{"compound": "amorphous In-Ga-Zn-O (In:Ga:Zn = 10:1:1)", "system": "O atom (bonded to 1 In and 3 Zn; to 2 In and 2 Zn without the defect; 3.12 Å from the defect) at an O vacancy holding one H (charge -1; as H on metal; the missing O was bonded to 4 In; nearest metals In at 2.0 Å, In at 2.4 Å, Zn at 2.6 Å, In at 2.8 Å and In at 2.8 Å)", "method": "r2SCAN meta-GGA", "remark": "not checked against measurements; a learned potential made the glass; it may ionize in a larger cell; metals trap two of the electrons, and in HSE06 such forms are almost never as stable as charge +1; includes a lasting rearrangement of the glass; without the cell's charged background, about 0.2 eV higher per unit of positive charge; with the core hole its sign may differ", "O 1s BE shift (initial state only) vs. mean O BE of the defect-free film [eV]": 0.32, "initial-state O 1s core-level shift (CLS) from the same atom's binding energy in the pristine structure [eV]": 0.35}
{"compound": "amorphous indium gallium oxide with an atomic In:Ga ratio of 2:1", "system": "O atom (bonded to 2 In and 1 Ga; 3.78 Å from the defect) at an O vacancy (charge 0; the missing O was bonded to 3 In; nearest metals In at 1.7 Å, In at 2.0 Å, In at 2.2 Å, In at 3.2 Å and In at 3.3 Å)", "method": "r2SCAN meta-GGA", "remark": "not checked against measurements; a learned potential made the glass; with the core hole its sign may differ", "O 1s BE shift (initial state only) vs. mean O BE of the defect-free film [eV]": -0.03, "initial-state O 1s core-level shift (CLS) from the same atom's binding energy in the pristine structure [eV]": 0.10}
{"compound": "amorphous In-Ga-Zn-O (In:Ga:Zn = 3:2:1)", "system": "O atom (bonded to 2 In and 1 Ga; 3.00 Å from the defect) at an O vacancy (charge +2; the missing O was bonded to 1 In, 1 Ga and 1 Zn; nearest metals Ga at 2.1 Å, Zn at 2.1 Å, In at 2.2 Å, Ga at 3.1 Å and Ga at 3.3 Å)", "method": "r2SCAN meta-GGA", "remark": "not checked against measurements; a learned potential made the glass; without the cell's charged background, about 0.2 eV higher per unit of positive charge; with the core hole its sign may differ", "O 1s BE shift (initial state only) vs. mean O BE of the defect-free film [eV]": 0.30, "initial-state O 1s core-level shift (CLS) from the same atom's binding energy in the pristine structure [eV]": 0.33}
{"compound": "amorphous indium gallium oxide with an atomic In:Ga ratio of 1:5", "system": "O atom (bonded to 1 In and 2 Ga; to 1 In and 3 Ga without the defect; 3.32 Å from the defect) at an O vacancy (charge +2; the missing O was bonded to 3 Ga; nearest metals Ga at 2.1 Å, Ga at 2.3 Å, Ga at 2.7 Å, Ga at 2.7 Å and Ga at 3.8 Å)", "method": "r2SCAN meta-GGA", "remark": "not checked against measurements; a learned potential made the glass; without the cell's charged background, about 0.2 eV higher per unit of positive charge; with the core hole its sign may differ", "O 1s BE shift (initial state only) vs. mean O BE of the defect-free film [eV]": -0.21, "initial-state O 1s core-level shift (CLS) from the same atom's binding energy in the pristine structure [eV]": -0.33}
{"compound": "amorphous In-Ga-Zn-O (In:Ga:Zn = 1:4:1)", "system": "O atom (bonded to 2 Ga and 1 Zn; 3.29 Å from the defect) at interstitial H (charge -1; as a hydroxyl; nearest metals Ga at 2.4 Å, Ga at 2.5 Å, Ga at 2.6 Å, Ga at 3.0 Å and In at 3.1 Å)", "method": "r2SCAN meta-GGA", "remark": "not checked against measurements; a learned potential made the glass; metals trap two of the electrons, and in HSE06 such forms are almost never as stable as charge +1; without the cell's charged background, about 0.2 eV higher per unit of positive charge; with the core hole its sign may differ", "O 1s BE shift (initial state only) vs. mean O BE of the defect-free film [eV]": -0.24, "initial-state O 1s core-level shift (CLS) from the same atom's binding energy in the pristine structure [eV]": 0.42}
{"compound": "amorphous indium zinc oxide with an atomic In:Zn ratio of 5:1", "system": "O atom (bonded to 4 In; 2.95 Å from the defect) at an O vacancy holding two H (charge 0; as two H on metals; the missing O was bonded to 3 In; nearest metals In at 1.8 Å, In at 2.2 Å, In at 2.3 Å, In at 3.1 Å and In at 3.3 Å)", "method": "r2SCAN meta-GGA", "remark": "not checked against measurements; a learned potential made the glass; includes a lasting rearrangement of the glass; with the core hole its sign may differ", "O 1s BE shift (initial state only) vs. mean O BE of the defect-free film [eV]": 0.19, "initial-state O 1s core-level shift (CLS) from the same atom's binding energy in the pristine structure [eV]": 0.03}
{"compound": "amorphous Ga₂O₃", "system": "O atom (bonded to 3 Ga; 2.84 Å from the defect) at an O vacancy holding one H (charge +1; as H on metal; the missing O was bonded to 3 Ga; nearest metals Ga at 1.9 Å, Ga at 2.2 Å, Ga at 2.2 Å, Ga at 3.2 Å and Ga at 3.4 Å)", "method": "r2SCAN meta-GGA", "remark": "not checked against measurements; a learned potential made the glass; without the cell's charged background, about 0.2 eV higher per unit of positive charge; with the core hole its sign may differ", "O 1s BE shift (initial state only) vs. mean O BE of the defect-free film [eV]": -0.01, "initial-state O 1s core-level shift (CLS) from the same atom's binding energy in the pristine structure [eV]": -0.12}
{"compound": "amorphous In-Ga-Zn-O (In:Ga:Zn = 1:3:2)", "system": "O atom (bonded to 3 Ga; 2.83 Å from the defect) at an O vacancy holding one H (charge +1; as H on metal; the missing O was bonded to 3 Ga; nearest metals Ga at 1.8 Å, Ga at 1.8 Å, Ga at 3.3 Å, Ga at 3.4 Å and Ga at 3.4 Å)", "method": "r2SCAN meta-GGA", "remark": "not checked against measurements; a learned potential made the glass; without the cell's charged background, about 0.2 eV higher per unit of positive charge; with the core hole its sign may differ", "O 1s BE shift (initial state only) vs. mean O BE of the defect-free film [eV]": 0.42, "initial-state O 1s core-level shift (CLS) from the same atom's binding energy in the pristine structure [eV]": -0.16}
{"compound": "amorphous In-Ga-Zn-O (In:Ga:Zn = 1:3:6)", "system": "O atom (neighbours Ga at 1.82 Å (which has 4 O), Ga at 1.83 Å (3 O), Zn at 2.08 Å (4 O); 2.69 Å from the defect) at an O vacancy holding one H (charge +1; as H on metal; the missing O was bonded to 2 Ga and 1 Zn; nearest metals Ga at 1.8 Å, Ga at 1.8 Å, Zn at 2.6 Å, Zn at 3.2 Å and Ga at 3.4 Å)", "method": "r2SCAN meta-GGA", "remark": "not checked against measurements; a learned potential made the glass; without the cell's charged background, about 0.2 eV higher per unit of positive charge; with the core hole its sign may differ", "O 1s BE shift (initial state only) vs. mean O BE of the defect-free film [eV]": 0.73, "initial-state O 1s core-level shift (CLS) from the same atom's binding energy in the pristine structure [eV]": 0.35}
{"compound": "amorphous In-Ga-Zn-O (In:Ga:Zn = 2:3:1)", "system": "O atom (bonded to 1 In and 3 Ga; 3.02 Å from the defect) at an O vacancy with one H 6.0 Å away (charge -1; as H on metal; the missing O was bonded to 1 In and 2 Ga; the metals nearest to the vacant site are In at 2.0 Å, Zn at 2.3 Å, Ga at 2.5 Å, Ga at 3.0 Å and In at 3.1 Å)", "method": "r2SCAN meta-GGA", "remark": "not checked against measurements; a learned potential made the glass; it may ionize in a larger cell; metals trap two of the electrons, and in HSE06 such forms are almost never as stable as charge +1; without the cell's charged background, about 0.2 eV higher per unit of positive charge; with the core hole its sign may differ", "O 1s BE shift (initial state only) vs. mean O BE of the defect-free film [eV]": 0.38, "initial-state O 1s core-level shift (CLS) from the same atom's binding energy in the pristine structure [eV]": -0.43}
{"compound": "amorphous gallium zinc oxide with an atomic Ga:Zn ratio of 5:1", "system": "O atom (bonded to 2 Ga and 1 Zn; 3.33 Å from the defect) at an O vacancy (charge +2; the missing O was bonded to 2 Ga and 1 Zn; nearest metals Zn at 2.2 Å, Ga at 2.4 Å, Ga at 2.9 Å, Zn at 3.3 Å and Ga at 3.3 Å)", "method": "r2SCAN meta-GGA", "remark": "not checked against measurements; a learned potential made the glass; includes a lasting rearrangement of the glass; without the cell's charged background, about 0.2 eV higher per unit of positive charge; with the core hole its sign may differ", "O 1s BE shift (initial state only) vs. mean O BE of the defect-free film [eV]": -0.63, "initial-state O 1s core-level shift (CLS) from the same atom's binding energy in the pristine structure [eV]": -0.40}
{"compound": "amorphous In-Ga oxide (In:Ga = 3:1)", "system": "O atom (bonded to 2 In and 2 Ga; 3.93 Å from the defect) at an O vacancy holding one H (charge +1; as H on metal; the missing O was bonded to 4 In; nearest metals In at 2.0 Å, In at 2.2 Å, In at 2.4 Å, In at 2.6 Å and In at 3.3 Å)", "method": "r2SCAN meta-GGA", "remark": "not checked against measurements; a learned potential made the glass; without the cell's charged background, about 0.2 eV higher per unit of positive charge; with the core hole its sign may differ", "O 1s BE shift (initial state only) vs. mean O BE of the defect-free film [eV]": 0.59, "initial-state O 1s core-level shift (CLS) from the same atom's binding energy in the pristine structure [eV]": 0.06}
{"compound": "amorphous gallium zinc oxide with an atomic Ga:Zn ratio of 2:1", "system": "O atom (bonded to 2 Ga and 1 Zn; to 3 Ga and 1 Zn without the defect; 2.83 Å from the defect) at interstitial H (charge -1; as a hydroxyl; nearest metals Zn at 2.3 Å, Ga at 2.4 Å, Ga at 2.5 Å, Ga at 2.7 Å and Ga at 2.8 Å)", "method": "r2SCAN meta-GGA", "remark": "not checked against measurements; a learned potential made the glass; metals trap two of the electrons; includes a lasting rearrangement of the glass; without the cell's charged background, about 0.2 eV higher per unit of positive charge; with the core hole its sign may differ", "O 1s BE shift (initial state only) vs. mean O BE of the defect-free film [eV]": -0.61, "initial-state O 1s core-level shift (CLS) from the same atom's binding energy in the pristine structure [eV]": -0.63}
{"compound": "amorphous In-Ga-Zn-O (In:Ga:Zn = 1:2:1)", "system": "O atom (bonded to 2 Ga and 2 Zn; 3.98 Å from the defect) at interstitial H (charge -1; as a hydroxyl; nearest metals Zn at 2.3 Å, Zn at 2.4 Å, Zn at 2.6 Å, Ga at 2.8 Å and Ga at 3.5 Å)", "method": "r2SCAN meta-GGA", "remark": "not checked against measurements; a learned potential made the glass; metals trap two of the electrons, and in HSE06 such forms are almost never as stable as charge +1; includes a lasting rearrangement of the glass; without the cell's charged background, about 0.2 eV higher per unit of positive charge; with the core hole its sign may differ", "O 1s BE shift (initial state only) vs. mean O BE of the defect-free film [eV]": 0.39, "initial-state O 1s core-level shift (CLS) from the same atom's binding energy in the pristine structure [eV]": -0.13}
{"compound": "amorphous InGaZnO₄ with a low mass density of 5.53 g cm⁻³", "system": "O atom (bonded to 1 In, 1 Ga and 1 Zn; 2.85 Å from the defect) at an O vacancy with one H 2.6 Å away (charge -1; as H on metal; the missing O was bonded to 2 In and 1 Zn; the metals nearest to the vacant site are In at 1.5 Å, In at 1.9 Å, Zn at 3.3 Å, Zn at 3.4 Å and Zn at 3.5 Å)", "method": "r2SCAN meta-GGA", "remark": "not checked against measurements; a learned potential made the glass; the structure isn't a minimum in HSE06; metals trap two of the electrons, and in HSE06 such forms are almost never as stable as charge +1; without the cell's charged background, about 0.2 eV higher per unit of positive charge; with the core hole its sign may differ", "O 1s BE shift (initial state only) vs. mean O BE of the defect-free film [eV]": 0.16, "initial-state O 1s core-level shift (CLS) from the same atom's binding energy in the pristine structure [eV]": 0.42}
{"compound": "amorphous indium gallium oxide with an atomic In:Ga ratio of 1:1", "system": "O atom (bonded to 1 In and 3 Ga; to 1 In and 2 Ga without the defect; 3.08 Å from the defect) at interstitial H (charge -1; as a hydroxyl; nearest metals Ga at 2.4 Å, In at 2.5 Å, In at 2.6 Å, Ga at 3.1 Å and In at 3.2 Å)", "method": "r2SCAN meta-GGA", "remark": "not checked against measurements; a learned potential made the glass; metals trap two of the electrons, and in HSE06 such forms are almost never as stable as charge +1; includes a lasting rearrangement of the glass; without the cell's charged background, about 0.2 eV higher per unit of positive charge; with the core hole its sign may differ", "O 1s BE shift (initial state only) vs. mean O BE of the defect-free film [eV]": -0.20, "initial-state O 1s core-level shift (CLS) from the same atom's binding energy in the pristine structure [eV]": -0.03}
{"compound": "amorphous Ga-Zn oxide (Ga:Zn = 1:5)", "system": "O atom (bonded to 4 Zn; 2.23 Å from the defect) at an O vacancy holding two H (charge +2; as one H on metal and a hydroxyl; the missing O was bonded to 4 Zn; nearest metals Zn at 1.9 Å, Zn at 1.9 Å, Zn at 2.3 Å, Zn at 2.9 Å and Zn at 3.1 Å)", "method": "r2SCAN meta-GGA", "remark": "not checked against measurements; a learned potential made the glass; without the cell's charged background, about 0.2 eV higher per unit of positive charge; with the core hole its sign may differ", "O 1s BE shift (initial state only) vs. mean O BE of the defect-free film [eV]": 0.28, "initial-state O 1s core-level shift (CLS) from the same atom's binding energy in the pristine structure [eV]": 0.21}
{"compound": "amorphous In-Zn oxide (In:Zn = 1:1)", "system": "O atom (neighbours In at 2.10 Å (which has 6 O), In at 2.14 Å (5 O), In at 2.15 Å (6 O); 2.86 Å from the defect) at interstitial H (charge -1; as H on metal; nearest metals Zn at 1.6 Å, In at 1.9 Å, Zn at 2.2 Å, In at 3.2 Å and In at 3.2 Å)", "method": "r2SCAN meta-GGA", "remark": "not checked against measurements; a learned potential made the glass; usually not the lowest form at this charge; without the cell's charged background, about 0.2 eV higher per unit of positive charge; with the core hole its sign may differ", "O 1s BE shift (initial state only) vs. mean O BE of the defect-free film [eV]": -0.35, "initial-state O 1s core-level shift (CLS) from the same atom's binding energy in the pristine structure [eV]": -0.36}
{"compound": "amorphous gallium zinc oxide with an atomic Ga:Zn ratio of 1:1", "system": "O atom (neighbours Ga at 1.91 Å (which has 4 O), Ga at 1.92 Å (4 O), Ga at 1.98 Å (4 O); 2.19 Å from the defect) at an O vacancy (charge +2; the missing O was bonded to 3 Ga; nearest metals Ga at 1.8 Å, Ga at 1.8 Å, Ga at 2.3 Å, Zn at 3.3 Å and Zn at 3.4 Å)", "method": "r2SCAN meta-GGA", "remark": "not checked against measurements; a learned potential made the glass; includes a lasting rearrangement of the glass; without the cell's charged background, about 0.2 eV higher per unit of positive charge; with the core hole its sign may differ", "O 1s BE shift (initial state only) vs. mean O BE of the defect-free film [eV]": 1.07, "initial-state O 1s core-level shift (CLS) from the same atom's binding energy in the pristine structure [eV]": 0.90}
{"compound": "amorphous gallium zinc oxide with an atomic Ga:Zn ratio of 1:2", "system": "O atom (neighbours Ga at 1.87 Å (which has 4 O), Ga at 1.88 Å (4 O), Ga at 1.91 Å (4 O)), no defects, quench #3", "method": "r2SCAN meta-GGA", "remark": "not checked against measurements; a learned potential made the glass", "O 1s BE shift (initial state only) vs. mean O BE of the defect-free film [eV]": 0.91}
{"compound": "amorphous In-Ga-Zn-O (In:Ga:Zn = 3:1:2)", "system": "O atom (bonded to 1 Ga and 3 Zn; 3.61 Å from the defect) at an O vacancy (charge +2; the missing O was bonded to 1 In, 1 Ga and 1 Zn; nearest metals Zn at 1.8 Å, Ga at 2.0 Å, In at 2.6 Å, In at 3.3 Å and In at 3.4 Å)", "method": "r2SCAN meta-GGA", "remark": "not checked against measurements; a learned potential made the glass; the structure isn't a minimum in HSE06; without the cell's charged background, about 0.2 eV higher per unit of positive charge; with the core hole its sign may differ", "O 1s BE shift (initial state only) vs. mean O BE of the defect-free film [eV]": 0.76, "initial-state O 1s core-level shift (CLS) from the same atom's binding energy in the pristine structure [eV]": 0.33}
{"compound": "amorphous In-Zn oxide (In:Zn = 1:2)", "system": "O atom (bonded to 3 In and 1 Zn; 3.52 Å from the defect) at interstitial H (charge -1; as a hydroxyl; nearest metals In at 2.4 Å, Zn at 2.5 Å, Zn at 2.5 Å, In at 2.6 Å and Zn at 3.4 Å)", "method": "r2SCAN meta-GGA", "remark": "not checked against measurements; a learned potential made the glass; it may ionize in a larger cell; metals trap two of the electrons, and in HSE06 such forms are almost never as stable as charge +1; without the cell's charged background, about 0.2 eV higher per unit of positive charge; with the core hole its sign may differ", "O 1s BE shift (initial state only) vs. mean O BE of the defect-free film [eV]": -0.39, "initial-state O 1s core-level shift (CLS) from the same atom's binding energy in the pristine structure [eV]": -0.58}
{"compound": "amorphous In-Ga-Zn-O (In:Ga:Zn = 1:1:2)", "system": "O atom (bonded to 2 In and 2 Zn; 2.64 Å from the defect) at an O vacancy holding one H (charge +1; as H on metal; the missing O was bonded to 1 In, 1 Ga and 2 Zn; nearest metals Ga at 1.8 Å, Zn at 2.2 Å, In at 2.5 Å, Zn at 2.9 Å and Ga at 3.2 Å)", "method": "r2SCAN meta-GGA", "remark": "not checked against measurements; a learned potential made the glass; without the cell's charged background, about 0.2 eV higher per unit of positive charge; with the core hole its sign may differ", "O 1s BE shift (initial state only) vs. mean O BE of the defect-free film [eV]": 0.03, "initial-state O 1s core-level shift (CLS) from the same atom's binding energy in the pristine structure [eV]": 0.33}
{"compound": "amorphous In-Ga-Zn-O (In:Ga:Zn = 2:1:3)", "system": "O atom (bonded to 1 In, 2 Ga and 1 Zn; 3.25 Å from the defect) at interstitial H (charge +1; as a hydroxyl; nearest metals In at 2.5 Å, In at 2.6 Å, Ga at 2.6 Å, Zn at 2.7 Å and In at 2.7 Å)", "method": "r2SCAN meta-GGA", "remark": "not checked against measurements; a learned potential made the glass; without the cell's charged background, about 0.2 eV higher per unit of positive charge; with the core hole its sign may differ", "O 1s BE shift (initial state only) vs. mean O BE of the defect-free film [eV]": 0.66, "initial-state O 1s core-level shift (CLS) from the same atom's binding energy in the pristine structure [eV]": -0.01}